| compound | system | method | remark | result |
|---|---|---|---|---|
| InGaZnO4 (amorphous, low density, 5.53 g/cm³) | In atom (bonded to 5 O at 2.07 to 2.19 Å), defect-free, quenched sample 3 | DFT-r2SCAN | such values missed their lab check, which had only other elements; a learned potential made the glass | C_Q(¹¹⁵In) 196 MHz; electric-field-gradient (EFG) asymmetry η 0.27 |
| a-In-Zn-O (cation ratio In:Zn = 1:3) | In atom (bonded to 5 O at 2.08 to 2.27 Å), defect-free, quenched sample 4 | LAK on r2SCAN geometries | such values missed their lab check, which had only other elements; a learned potential made the glass | C_Q(¹¹⁵In) -76 MHz |
| amorphous multicomponent oxide with In, Ga and Zn cations in a mole ratio of 3:1:2 | In atom (bonded to 5 O and 1 H; to 6 O without the defect; 2.10 Å from the defect) at an O vacancy holding one H (charge +1; as H on metal; the missing O was bonded to 2 In, 1 Ga and 1 Zn; nearest metals Zn at 1.8 Å, In at 2.0 Å, In at 2.1 Å, Ga at 2.8 Å and Ga at 3.5 Å) | LAK on r2SCAN geometries | such values missed their lab check, which had only other elements; a learned potential made the glass | C_Q(¹¹⁵In) -200 MHz |
| amorphous multicomponent oxide with In, Ga and Zn cations in a mole ratio of 5:1:3 | In atom (with a share of the trapped electrons; neighbours O at 2.12, 2.14, 2.25 and 2.32 Å; nearest metal Zn at 2.62 Å; 3.66 Å from the defect) at interstitial H (charge -1; as a hydroxyl; nearest metals Zn at 2.4 Å, In at 2.6 Å, Zn at 2.6 Å, In at 2.7 Å and Zn at 2.9 Å) | HSE06 on r2SCAN geometries | such values missed their lab check, which had only other elements; a learned potential made the glass; it may ionize in a larger cell; metals trap two of the electrons, and in HSE06 such forms are almost never as stable as charge +1; includes a lasting rearrangement of the glass | C_Q(¹¹⁵In) -356 MHz; electric-field-gradient (EFG) asymmetry η 0.28 |
| amorphous multicomponent oxide with In, Ga and Zn cations in a mole ratio of 3:1:1 | In atom (bonded to 5 O; 3.83 Å from the defect) at an O vacancy (charge 0; the missing O was bonded to 3 In and 1 Ga; nearest metals In at 2.1 Å, In at 2.1 Å, Ga at 2.2 Å, In at 2.4 Å and In at 2.6 Å) | LAK on r2SCAN geometries | such values missed their lab check, which had only other elements; a learned potential made the glass; it may ionize in a larger cell | C_Q(¹¹⁵In) 198 MHz |
| amorphous In-Ga-Zn oxide (In:Ga:Zn = 2:1:1) | In atom (bonded to 6 O; 3.13 Å from the defect) at interstitial H (charge +1; as a hydroxyl; nearest metals Ga at 2.5 Å, Zn at 2.6 Å, In at 2.7 Å, Zn at 2.8 Å and In at 3.0 Å) | DFT-r2SCAN | such values missed their lab check, which had only other elements; a learned potential made the glass; includes a lasting rearrangement of the glass | C_Q(¹¹⁵In) 265 MHz; electric-field-gradient (EFG) asymmetry η 0.68 |
| a-In-Ga-O (cation ratio In:Ga = 1:1) | In atom (bonded to 5 O at 2.09 to 2.31 Å), defect-free, quenched sample 2 | LAK on r2SCAN geometries | such values missed their lab check, which had only other elements; a learned potential made the glass | C_Q(¹¹⁵In) -221 MHz |
| amorphous multicomponent oxide with In, Ga and Zn cations in a mole ratio of 4:2:3 | In atom (neighbours O at 2.07, 2.08, 2.10 and 2.13 Å; nearest metal Ga at 3.12 Å; 2.49 Å from the defect) at interstitial H (charge +1; as a hydroxyl; nearest metals Zn at 2.4 Å, In at 2.5 Å, Zn at 2.5 Å, In at 2.6 Å and In at 2.6 Å) | LAK on r2SCAN geometries | such values missed their lab check, which had only other elements; a learned potential made the glass | C_Q(¹¹⁵In) 181 MHz; electric-field-gradient (EFG) asymmetry η 0.57 |
| amorphous multicomponent oxide with In, Ga and Zn cations in a mole ratio of 5:1:6 | In atom (bonded to 5 O; to 6 O without the defect; 2.86 Å from the defect) at interstitial H (charge -1; as a hydroxyl; nearest metals In at 2.5 Å, In at 2.6 Å, Zn at 2.6 Å, Zn at 2.7 Å and In at 2.9 Å) | LAK on r2SCAN geometries | such values missed their lab check, which had only other elements; a learned potential made the glass; it may ionize in a larger cell; metals trap two of the electrons, and in HSE06 such forms are almost never as stable as charge +1; includes a lasting rearrangement of the glass | C_Q(¹¹⁵In) 233 MHz |
| amorphous multicomponent oxide with In, Ga and Zn cations in a mole ratio of 10:1:1 | In atom (with a share of the trapped electrons; neighbours O at 2.13, 2.15, 2.18 and 2.59 Å; nearest metal In at 2.91 Å; 4.44 Å from the defect) at interstitial H (charge -1; as a hydroxyl; nearest metals Ga at 2.4 Å, In at 2.4 Å, Zn at 2.6 Å, In at 2.8 Å and In at 3.1 Å) | HSE06 on r2SCAN geometries | such values missed their lab check, which had only other elements; a learned potential made the glass; metals trap two of the electrons, and in HSE06 such forms are almost never as stable as charge +1; includes a lasting rearrangement of the glass | C_Q(¹¹⁵In) -266 MHz; electric-field-gradient (EFG) asymmetry η 0.35 |
| a-In-Ga-O (cation ratio In:Ga = 1:2) | In atom (bonded to 5 O; 3.64 Å from the defect) at an O vacancy holding one H (charge +1; as H on metal; the missing O was bonded to 4 In; nearest metals In at 2.1 Å, In at 2.2 Å, In at 2.3 Å, Ga at 3.3 Å and In at 3.6 Å) | LAK on r2SCAN geometries | such values missed their lab check, which had only other elements; a learned potential made the glass | C_Q(¹¹⁵In) 114 MHz |
| a-In-Ga-O (cation ratio In:Ga = 3:1) | In atom (bonded to 6 O; 3.85 Å from the defect) at an O vacancy holding one H (charge +1; as H on metal; the missing O was bonded to 2 In and 2 Ga; nearest metals Ga at 2.0 Å, In at 2.1 Å, Ga at 2.3 Å, In at 2.7 Å and Ga at 3.3 Å) | HSE06 on r2SCAN geometries | such values missed their lab check, which had only other elements; a learned potential made the glass | C_Q(¹¹⁵In) -131 MHz |